Within RPBE//r2SCAN+rVV10, the reaction HCl(g) → HCl(surface, split or whole) on Si(100)-(2×1) slab with one H per dimer atom, after 3.4 HCl molecules per nm² are adsorbed (1.18 nm^2 surface supercell) (remark: r2SCAN+rVV10 missed its lab check on metals; a rebuilt layer, which a real surface needn't reach) is found to have a ΔEr averaged over coverage from 0 to this value of -0.46 eV and an average ΔE of reaction over the coverage range from 2.5 per nm² to the present coverage of -0.23 eV.
Within r2SCAN+rVV10, the reaction 1/2 S2(g) → S(surface) on Cu(111) slab, initially bare, with S surface coverage of 6.1 atoms per square nanometre (0.66 nm^2 surface supercell) (remark: this method missed its lab check) is found to have a ΔEr averaged over coverage from 0 to this value of -2.20 eV and an average ΔE of reaction over the coverage range from 4.6 per nm² to the present coverage of -1.96 eV.
The reaction HCl(g) → Cl(surface) + 1/2 H2(g) on Al(110) slab, initially bare, with Cl surface coverage of 1.1 atoms per square nanometre (0.90 nm^2 surface supercell) was studied in r2SCAN+rVV10 (remark: this method missed its lab check), where its ΔEr averaged over coverage from 0 to this value equals -1.61 eV.
The reaction O(surface) + Cl2(g) → 2 Cl(surface) + 1/2 O2(g) on surface obtained from bare a-HfO2 by exchanging 5.0 O per nm² for 2 Cl apiece (1.20 nm^2 surface supercell) was studied in RPBE//r2SCAN+rVV10 (remark: not checked against measurements; a rebuilt layer, which a real surface needn't reach; one patch of a glass that a learned potential made), where its ΔEr averaged over coverage from 0 to this value equals -0.12 eV.